When a S_i× center in ordered InSe0.5S0.5 (space group P-6m2) (32-atom simulation cell) is calculated with PBE+D3(BJ), the maximum change in position of a host atom is 0.863 angstrom.
When a Li_i× center in t-Se (biaxially strained by +3% in the (0001) plane, cell of 27 atoms) is calculated with rVV10, the maximum change in position of a host atom is 0.255 angstrom.
We ran DFT (PBEsol) on a B_i× center in tetragonal WSi2 (27-atom simulation cell) and found that its maximum change in position of a host atom is 0.248 angstrom.
We ran DFT (PBEsol) on a neutral F interstitial in Ga5As4Sb (space group Cm) (30-atom cell) and found that its maximum change in position of a host atom is 0.224 angstrom.
We ran DFT (PBEsol) on a V_O× center in NaCuO2 (space group Cmcm) (32-atom simulation cell) and found that its maximum change in position of a host atom is 0.165 angstrom.
We ran DFT-LDA on a neutral H interstitial in Co (space group Fm-3m) (27-atom cell) and found that its maximum change in position of a host atom is 0.038 angstrom.
We ran DFT (PBEsol) on a Ta_i× center in LuScTa2O8 (space group P2) (24-atom simulation cell) and found that its maximum change in position of a host atom is 0.336 angstrom.
We ran DFT (PBEsol) on a B_As× center (site 1 of 4) in Ga5BAs6 (space group Pmm2) (24-atom simulation cell) and found that its maximum change in position of a host atom is 0.372 angstrom.
We ran r2SCAN meta-GGA on a H_i× center in TiTaMo2Si8 (space group C222) (24-atom simulation cell) and found that its maximum change in position of a host atom is 0.236 angstrom.
We ran DFT (PBE) on a H_i× center in vacancy-ordered double perovskite Cs2SnCl6 (space group Fm-3m) (36-atom simulation cell) and found that its maximum change in position of a host atom is 0.797 angstrom.
We ran DFT (PBEsol) on a H_i× center in layered alpha-LiAlO2 (28-atom simulation cell) and found that its maximum change in position of a host atom is 0.134 angstrom.
We ran r2SCAN meta-GGA on an O_i× center in HfThSi2O8 (space group I-4m2) (36-atom simulation cell) and found that its maximum change in position of a host atom is 0.699 angstrom.